When Ti2CoPd (P4/mmm) is calculated with r²SCAN+rVV10, the net magnetic moment is 0.08 μB/atom.

When a FeCoSi(010) slab (No. 62) (3.7 Å thick layer) is calculated with r2SCAN, the net magnetic moment is 1.38 μB/atom.

When MnCoPt2Pd2Ni10 (No. 139) is calculated with OFR2, the net magnetic moment is 0.83 μB/atom.

When the (001) surface of Ca3CrN3 (Cmcm) (10.0 Å film) is calculated with r²SCAN+rVV10 (remark: doubtful: the cells may be in different spin or electronic states, so their differences needn't come from the stated change), the net magnetic moment is 0.00 μB/atom.